{"compound": "cubic In2V2O7", "space_group": "Fd-3m, cubic", "method": "r2SCAN", "shear modulus G [GPa]": 60, "Young modulus [GPa]": 165}
{"compound": "kotoite-type Co3(BO3)2", "method": "HSE06", "calculated E_g^dir [eV]": 4.46, "theoretical density [g/cm³]": 4.68, "ΔE vs. competing phases [meV atom⁻¹]": 28}
{"compound": "orthorhombic SrGa2Se2S2", "space_group": "Cccm, orthorhombic", "system": "(011) face", "method": "r2SCAN+rVV10", "ionisation energy [eV]": 6.42}
{"compound": "orthorhombic TaCoGe", "space_group": "Pnma, orthorhombic", "method": "r2SCAN", "compression modulus [GPa]": 233}
{"compound": "CaBi2O4", "space_group": "C2/m", "method": "r2SCAN+rVV10", "cell volume per atom [Å³ per atom]": 16.9}
{"compound": "monoclinic Ca5(BO3)3F", "space_group": "Cm, monoclinic", "method": "r2SCANh", "static ε_r": 10.1}
{"compound": "tetragonal AgCuAl2S4", "space_group": "I-4, tetragonal", "method": "HSE06", "maximum phonon frequency ω_max at Γ (HSE06, no NAC) [1/cm]": 451, "integrated molar absorption coefficient of the strongest IR line at the HSE06 level [km/mol per formula unit]": 1311, "volume-normalized sum of all IR mode intensities calculated with HSE06 [km/mol per Å³]": 17.77, "relative contribution of the most intense peak to the total infrared intensity at the HSE06 level [%]": 46, "wavenumber of the most intense infrared band calculated with HSE06 [1/cm]": 436}
{"compound": "AlTaO4", "space_group": "Pbcn", "method": "HSE06", "static ε_r": 32.5}
{"compound": "orthorhombic Ni3RuSi2", "space_group": "Pmc21, orthorhombic", "method": "anisotropic Eliashberg theory in r2SCAN", "anisotropic Migdal–Eliashberg critical temperature T_c (r²SCAN, SOC-corrected where applicable) [K]": 0.0}
{"compound": "Mn3AlC", "space_group": "Pm-3m", "method": "PBEsol", "shear modulus G [GPa]": 148, "Young modulus [GPa]": 369}
{"compound": "tetragonal Ti2Cu", "space_group": "I4/mmm, tetragonal", "method": "r2SCAN", "theoretical density [g/cm³]": 5.80, "ΔE vs. competing phases [meV atom⁻¹]": -19, "energy of cohesion [eV per atom]": 4.54, "total DOS at the Fermi energy [per eV per atom]": 0.45}
{"compound": "cubic LiNiBe4", "space_group": "F-43m, cubic", "method": "r2SCAN with the coupling to phonons", "Sommerfeld coefficient γ (r2SCAN, SOC-corrected where applicable) [mJ/(mol K²)]": 8.09}